Q: What does HSE06 give for PtGeS [Pca21, No. 29] (carriers: electrons)?
A: The smallest principal electron effective mass (HSE06, no spin-orbit coupling) is 0.21 m_e, the HSE06 conduction-band effective mass in the heavy-mass direction neglecting spin–orbit interaction is 0.35 m_e, the assured conduction-band density of states effective mass at the HSE06 level without spin–orbit interaction is 0.64 m_e, the n-type Fermi surface complexity factor Nv*K* (HSE06 without SOC) is 3.9, the assured Fermi surface complexity factor for electrons from HSE06 without spin-orbit coupling is 3.9 and the minimum vertical CB1–CB2 splitting near the conduction band edge (HSE06, no SOC) is 0.35 eV.